Calculated properties

Crystal	Symmetry	Theory	Volume [Å³/atom]
Fr₄CuSb₂Cl₁₂	C2/m	r²SCAN+rVV10	30.4
NiZrF₆	R-3	r²SCAN+U	14.4